Calculated properties

Nb5WOs2 (P3121), (10-12) surface by DFT-r2SCAN → work function 3.93 eV
Zr3B4Bi2 (P-6m2, hexagonal), (0001) surface plane by DFT-r2SCAN → work function 4.02 eV
V4N5 (I4/m, tetragonal), (001) surface plane by DFT-r2SCAN → work function 4.09 eV
BaCuSi (P63/mmc), (11-24) surface by r2SCAN+rVV10 → work function 2.93 eV
Os2Ga5Si (Pnnm), (111) surface by DFT-r2SCAN → work function 4.31 eV
Cr2SbO6 (P42/mnm), (101) surface by DFT-r2SCAN → work function 5.83 eV
Cu12Sb3AsS16 (Amm2, orthorhombic), (010) surface plane by DFT-r2SCAN → work function 5.35 eV
Sr5Pt6Ga6 (Im-3m, cubic), (211) surface plane by DFT-r2SCAN → work function 3.17 eV
FeNiSn (Cmcm), (130) surface by DFT-r2SCAN → work function 4.57 eV
B1 LaTe, (001) surface plane by DFT-r2SCAN → work function 2.80 eV
Zr2TiC2 (P-3m1, trigonal), (10-13) surface plane by r2SCAN+rVV10 → work function 3.45 eV
NiAs-type PtBi, (11-20) surface plane by DFT-r2SCAN → work function 4.37 eV